Simulation summary

formula  symmetry  system  functional  net magnetic moment μ [μ_B/atom]
Fe2Co2Pd3  R3m  (0001) in-plane biaxial strain of +0.8%  hybrid DFT (HSE06)  1.65
Gd3S2F4  I4/mmm  -1.5% uniaxial strain parallel to [001]  DFT (PBEsol)  2.26